formula	space group	theory	remark	energy of mixing from Sb4SeTe5 and Bi4SeTe5 in the Imm2 structure [meV/atom]
Bi₃SbSeTe₅	#44	OFR2	doubtful: it includes the strain energy of another functional's geometry	0.226
Bi2Sb2SeTe5	Imm2	r2SCAN+rVV10	doubtful: it includes the strain energy of another functional's geometry	-1.760